Calculated properties

1. (GaxCo1−x)2O3 (x = 0.75) (C2/m), random mixed crystal: DFT-r2SCAN mixing energy 24.1 meV/atom, interaction parameter 0.322 eV per shared site, density 5.86 g/cm³, volume above Vegard's law 0.4 %
2. InGa2N3 (Cmc21), N on Ga's site: r2SCAN with HSE06 band edges zero phonon line (hole capture at charge +1) 1.22 eV, relaxation energy (hole capture at charge +1) 0.67 eV, mean phonon energy (hole capture at charge +1) 47 meV, lower bound on the Huang Rhys factor (hole capture at charge +1) 14.2, classical barrier to nonradiative capture (hole capture at charge +1) 0.11 eV, emission peak if radiative (hole capture at charge +1) 0.55 eV
3. Pr2Ni2Sn (Immm), (001) surface, ending in Pr over Ni2Sn: DFT-r2SCAN surface energy 1.02 J/m2
4. BaRh2In5(010) surface (Immm), 2 In termination above BaRh2In: DFT-r2SCAN outer atoms move out from slab middle (In) -0.12 Å
5. BaCaMgAsP (Cmc21), Li-on-Ca substitution: r2SCAN+rVV10 with HSE06 band edges transition level above valence band (0/-1) 0.02 eV, transition level below conduction band (0/-1) 1.29 eV
6. AgMgAsO4 (I-4), N-on-O substitution: r2SCAN with HSE06 band edges (remark: further charges may be stable) transition level above valence band (0/-1) 2.33 eV, transition level below conduction band (0/-1) 1.19 eV
7. Ba3BPS7 (Pnma), neutral B-site vacancy, B-rich conditions: r2SCAN+rVV10 unrelaxed formation energy 4.70 eV, change of net moment 1 μB
8. Co3Al3Si4 (Im-3m), neutral Co-site vacancy, Co-rich conditions: DFT-r2SCAN unrelaxed formation energy 2.63 eV, change of net moment 0.0 μB
9. CdGeAsP(010) surface (Cc), CdAs termination above Ge: DFT-r2SCAN tensile surface stress averaged over directions 0.8 N/m
10. tetragonal scheelite bismuth orthovanadate (I41/a), H interstitial: r2SCAN with HSE06 band edges transition level above valence band (+1/0) 2.43 eV, transition level below conduction band (+1/0) 0.86 eV
11. cesium tetrafluoroantimonate(110) surface (Pbam), Cs termination above F: DFT-r2SCAN filled surface states above valence top 0.13 eV, tensile surface stress averaged over directions -0.1 N/m
12. ZnO (P63mc), K migration by the interstitial mechanism, wurtzite, charge +1: DFT-HSE06 migration barrier (within the (0 0 1) plane) 0.35 eV